Calculated properties

We ran r²SCAN+rVV10 on Cs3RbK2Bi2 (P3m1) (at 300 K) and found that its median phonon MFP for thermal transport is 10 nm, its median velocity of the phonons responsible for heat conduction is 1.1 km s⁻¹ and its κ-weighted median phonon relaxation time is 8.4 ps.
When D022 Pd3Ta (I4/mmm, No. 139) is calculated with DFT-r2SCAN, the vibrational contribution to the free energy at 50 K is 26 meV/atom, the vibrational contribution to the free energy at 100 K is 22 meV/atom, the vibrational contribution to the free energy at 200 K is 2 meV/atom, the vibrational contribution to the free energy at 298 K is -30 meV/atom, the vibrational contribution to the free energy at 600 K is -172 meV/atom and the vibrational contribution to the free energy at 1000 K is -419 meV/atom.
We ran DFT-r2SCAN on SrAg2P4O12 (P4/nbm) and found that its static dielectric constant is 7.2.
When Sr3Al3NbSi2O14 (P321) is calculated with DFT-r2SCAN, the vibrational contribution to the free energy at 50 K is 80 meV/atom, the vibrational contribution to the free energy at 100 K is 79 meV/atom, the vibrational contribution to the free energy at 200 K is 71 meV/atom, the vibrational contribution to the free energy at 298 K is 56 meV/atom, the vibrational contribution to the free energy at 600 K is -23 meV/atom and the vibrational contribution to the free energy at 1000 K is -180 meV/atom.